DFT results

Task: estimate the PBEsol ΔSCF on r2SCAN+rVV10 geometries result for an In atom (bonded to H and 3 Cl) of intact adsorbed InCl3 on H-terminated Si(100)-(2×1) (one H per dimer atom) (coverage 0.85 per nm²) (remark: not checked against measurements; at best metastable, as a reacted form is lower; less sure, as electrons probably drifted into a level that the hole pulls down).
Answer: core-level In 3d5/2 binding-energy shift (relative to In bonded to 3 Cl in gaseous InCl3) -2.82 eV

Task: estimate the ωB97M-V/SMD//B3LYP-D4 result for the first transition state for HF-assisted hydrolysis of the Si–O bond in Si(OSiH3)(OH)2-OSiH3 (SiO2 cluster model) in aqueous solution (3 further explicit waters, etchant at 1 mol/L, associative path; at this point: Si-O forms).
Answer: Si-O Wiberg bond order (bond to the leaving group) 0.70, intrinsic atomic orbital charge on the central Si 1.90 e, intrinsic atomic orbital charge on the leaving O -1.02 e and Si-O Wiberg bond order (forming bond) 0.21

Task: estimate the vdW-DF2 result for MoOCl4 on the bare Ta-terminated θ-TaN(0001) surface (coverage 1.12 per nm², reacted: split into MoCl2 (on Ta), O (on Ta) and 2 × Cl (on Ta), 1 Mo-O and 2 Mo-Cl bonds opened) (remark: the surface is metastable, as it has a lower form).
Answer: shortest bond from adsorbate Mo to surface Ta 2.54 Å

Q: What does PW6B95-D3(BJ)//ωB97X-D3(BJ) give for the gas-phase reaction NbCl5 + H2O2 → Nb(OOH)Cl4 + HCl (remark: the same calculation in ωB97M-V missed its lab check on transition metals' reaction enthalpies)?
A: The reaction enthalpy at 298 K is -22.5 kJ/mol.

Q: What does optB88-vdW//r2SCAN+rVV10 give for the reaction [C4H7O]* + HfCp(NMe2)3 → NMe2* + [C4H7O]Hf(C5H5)(NMe2)2* (HfCp(NMe2)3 = (cyclopentadienyl)tris(dimethylamido)hafnium) at a full inhibitor layer of butanal (bound by butanal → C4H7O* + ½ H2; 3.8 per nm²), less one molecule per cell, on bare Ru(0001) (1.57 nm² cell) (remark: not checked against measurements; from a constrained structure, not a true saddle)?
A: The transition-state energy (relative to the separated reactants) is 0.01 eV and the activation barrier (from the adsorbed state) is 1.15 eV.

Task: estimate the ωB97M-V//ωB97X-D3(BJ) result for gaseous AlCl2(NMe2) (name: dichloro(dimethylamido)aluminium).
Answer: change in the cation's energy on relaxing from the neutral's geometry -0.40 eV

Task: estimate the harmonic transition-state theory on RPBE//rev-vdW-DF2 result for decomposition of adsorbed Al(CH2CHCH2)I to adsorbed AlI and adsorbed CH2CHCH2 on Al/Rh-terminated RhAl(110).
Answer: log10 of the forward rate constant in s⁻¹ (200 °C) 10.8, log10 of the forward rate constant in s⁻¹ (300 °C) 11.1, log10 of the forward rate constant in s⁻¹ (400 °C) 11.3 and log10 of the backward rate constant in s⁻¹ (300 °C, per site at unit coverages) 6.5

Task: estimate the TASK result for an N vacancy near the interface of Al2O3 on GaN(0001) (1.5 Å into the GaN from interface 1, the Ga face, (0001), of GaN against Al2O3, at a site bonded to 4 Ga) (remark: one site in one model; shallow levels aren't counted; the defect moves or rebonds away from this site; includes a wider rearrangement of the stack).
Answer: stable charge with the Fermi level at the VBM of GaN 3 e and stable charge with the Fermi level at the CBM of GaN -1 e

Q: What does PBEsol ΔSCF on r2SCAN+rVV10 geometries give for a Zn atom (bonded to 2 C, and to N of the surface) of intact adsorbed ZnMe2 on Si3N4(0001) (β phase, NH2: 6.0 nm⁻², NH: 6.0 nm⁻²) (coverage 0.67 per nm²) (remark: its lab check passed, but had no case like this; its calibration, in a metal, may not carry over)?
A: The core-level Zn 2p3/2 binding energy (from the vacuum level of the adsorbate-free surface, calibrated to one measured line) is 1025.42 eV.

Task: estimate the PBEsol ΔSCF on HSE06 geometries result for an Al atom (bonded to 4 O at 1.73 to 1.80 Å; 2.5 Å from the defect's centre; 4.2 Å into the amorphous Al2O3 from the interface at the N face (000-1) of Al0.25Ga0.75N) at an O vacancy (charge +2; 3.2 Å into the amorphous Al2O3 from the interface at the N face (000-1) of Al0.25Ga0.75N) in a stack of Al2O3 on Al0.25Ga0.75N(0001) (remark: atoms' shifts narrowly missed their lab check; one small model of the interface; the glass has partly ordered; includes a wider rearrangement of the stack; atoms move off their sites; the frozen core made Al's shifts 12% off in test molecules).
Answer: core-level Al 2p binding-energy shift (relative to the same atom without the defect) 0.52 eV, initial-state part of the Al 2p shift (relative to the same atom without the defect) 0.46 eV and final-state (screening) part of the Al 2p shift (relative to the same atom without the defect) 0.06 eV

Task: estimate the LAK + Boltzmann transport with a constant mean free path result for LiRh3 in Imm2, no. 44 (r2SCAN structure, axes a < c < b) (remark: not checked against measurements).
Answer: transverse orbital magnetoresistance Δρ/ρ (averaged over three axes, with field times mean free path at 100 T nm) 1.0 %, transverse orbital magnetoresistance Δρ/ρ (averaged over three axes, with field times mean free path at 1000 T nm) 32 %, longitudinal orbital magnetoresistance Δρ/ρ (averaged over three axes, with field times mean free path at 100 T nm) 0.20 % and longitudinal orbital magnetoresistance Δρ/ρ (averaged over three axes, with field times mean free path at 1000 T nm) 5.9 %

Q: What does DFT-HSE06 give for a N interstitial in 4H-CSi (remark: a lower state may be missing; a charge may not be stable; the host's gap may be too narrow; this method missed its lab check)?
A: The transition level above valence band (+2/+1) is 0.11 eV and the transition level below conduction band (+2/+1) is 3.03 eV.

Task: estimate the PBEsol on rescaled r2SCAN geometries result for a free-standing 0.8 nm diameter [110] nanowire of CuAl2 in I4/mcm (30 atoms per repeat, as Al20Cu10, 300 K, current along the wire) (remark: not checked against measurements).
Answer: ballistic conductance (Fermi level shifted by -0.2 eV) 3.19 G₀, ballistic conductance (Fermi level shifted by -0.1 eV) 4.42 G₀, ballistic conductance (Fermi level shifted by +0.1 eV) 3.03 G₀ and ballistic conductance (Fermi level shifted by +0.2 eV) 3.12 G₀

Q: What does r2SCAN with a full core hole give for an O atom (neighbours Zn at 1.92 Å (which has 4 O), Zn at 2.08 Å (4 O), In at 2.17 Å (6 O), In at 2.24 Å (5 O); 1.94 Å from the defect) at an O vacancy (charge +2; the missing O was bonded to 2 In and 1 Zn; nearest metals Zn at 2.0 Å, In at 2.3 Å, In at 2.6 Å, Ga at 3.2 Å and Zn at 3.3 Å) in amorphous multicomponent oxide with In, Ga and Zn cations in a mole ratio of 3:1:2 (1 eV broadening, energy scale calibrated to ZnO's measured peak) (remark: such values missed their lab check; a learned potential made the glass)?
A: The onset of the O K-edge absorption (where the cross-section reaches 0.25 Mb) is 531.87 eV, the centroid of the O K-edge absorption (over 528 to 548 eV) is 538.34 eV, the peak energy of the O K-edge absorption (1st of 3 peaks) is 533.3 eV, the peak energy of the O K-edge absorption (2nd of 3 peaks) is 537.5 eV and the peak energy of the O K-edge absorption (3rd of 3 peaks) is 544.4 eV.

Q: What does r2SCAN+rVV10 give for Al_6/α-Al2O3(0001) (clean surface) (unreacted with the surface) (remark: this method missed its lab check; the flat form isn't level)?
A: The energy of the heaped or upright form less the flat-lying form is -0.33 eV.

Q: What does ωB97M-V without VV10//ωB97X-D3(BJ) give for gaseous MoSCl2 (name: dichlorosulfidomolybdenum) (remark: not checked against measurements)?
A: The mean static electronic polarizability is 13.6 Å³.